Simulation summary

Q: What does PET-OMat-S (machine-learned potential) give for Al6PAs5 (space group No. 6)?
A: The elastic Debye temperature is 400.2 K.

Q: What does DFT (PBE) give for SnGeO4 (space group No. 65)?
A: The elastic Debye temperature is 585.6 K.